At the r2SCAN meta-GGA level, B2InRh5Y2 (space group P4/mbm) shows a mean Bader basin volume (Y) of 13.3 Å³, a mean Bader basin volume (Rh) of 17.7 Å³, a mean Bader basin volume (In) of 16.8 Å³ and a mean Bader basin volume (B) of 8.1 Å³.